Simulation summary

According to PBEsol, Ir9Pt in P-6m2 has a density of states within about 0.2 eV of the Fermi energy of 1.251 states/eV per atom. At the vdW-DF3-opt1 level, ditantalum silicide in I4/mcm (+0.8% uniaxial strain along [110]) shows a density of states within about 0.2 eV of the Fermi energy of 0.582 states/eV per atom, a strain energy per atom of 0.847 meV/atom and a σ_uniaxial (tensile > 0) of 2.286 GPa. According to HSE06, Ba5Mg in Cmmm has a density of states within about 0.2 eV of the Fermi energy of 1.108 states/eV per atom, an isotropic shear modulus μ (Hill approximation) of 5.89 GPa, a polycrystalline Young's modulus (Hill) of 14.58 GPa, an energy difference ΔE with respect to the C2/m phase of 31.48 meV/atom, a VRH Poisson's ratio of 0.238 and a speed of sound (longitudinal, polycrystalline) of 2.236 km s⁻¹. According to SCAN, VRu4Ge3 in I4/mmm has a density of states within about 0.2 eV of the Fermi energy of 0.294 states/eV per atom, a spin polarization P close to the Fermi level of 62.16 % and a highest spin moment of any atom of 0.905 μB. According to PBEsol, Sc3Cu in Pm-3m (remark: doubtful: the average over energy may be far from the value at the Fermi level itself, and can even change the other way) has a density of states within about 0.2 eV of the Fermi energy of 1.679 states/eV per atom. At the vdW-DF3-opt1 level, Nb2Co2Al in Immm shows a density of states within about 0.2 eV of the Fermi energy of 1.023 states/eV per atom. At the LDA level, BaSrRhPb in R3m shows a density of states within about 0.2 eV of the Fermi energy of 0.971 states/eV per atom. According to SOGGA, Co2NiCu in P21/m has a density of states within about 0.2 eV of the Fermi energy of 1.046 states/eV per atom, a spin polarization P close to the Fermi level of -67.99 % and a highest spin moment of any atom of 1.626 μB. At the vdW-DF-cx level, PdGa2F5 in P4/mmm shows a density of states within about 0.2 eV of the Fermi energy of 0.067 states/eV per atom. According to HSE06, Hf5ZrS3 in R3 has a density of states within about 0.2 eV of the Fermi energy of 0.220 states/eV per atom. At the WC level, plutonium antimonide in P4/mmm shows a density of states within about 0.2 eV of the Fermi energy of 2.381 states/eV per atom, a ⟨vF⟩ of 1.344 10⁵ m/s, a spin polarization P close to the Fermi level of 80.78 % and a highest spin moment of any atom of 4.974 μB. Measurements on PuSb (Fm-3m) find an ordered moment of 0.63 μB (for Pu). According to vdW-DF2, Ti2InGe in P4/mmm has a density of states within about 0.2 eV of the Fermi energy of 0.621 states/eV per atom, a ⟨vF⟩ of 3.368 10⁵ m/s, a C11 of 147.7 GPa, a C12 of 52.48 GPa, a C13 of 57.32 GPa and a C33 of 147.6 GPa.